First-principles data

At the r2SCAN+rVV10 level, TaSn2PtS8 (P2/m) shows a formation energy of -0.7 eV per atom.